Calculated properties

Calculations on F occupying the oxygen site in underdense a-InGaZnO4 (ρ = 4.75 g cm⁻³) (where the host O had one 2.06 Å bond to Zn and two bonds to In of 2.07 and 2.09 Å) with HSE (remark: a learned potential made the glass; not checked against measurements; one site in one model) yield a trap depth Ec − Et (1+/1-) of 0.07 eV.